DFT results

crystal, space group, case, functional, log₁₀ Li-ion conductivity (or upper bound) at 1000 K with 4% Li vacancies from MD with a DFT-corrected potential [S/cm], "Arrhenius barrier E_act for Li diffusion at a vacancy fraction of 4% on Li sites, by MD with a DFT-corrected force field [eV]"
LiCrSiO4, "P4_122, No. 91", "element: Li, temperature: 1000, vacancies: 4", "PET-OMat corrected by r²SCAN+U, by classical dynamics", -1.19, 0.35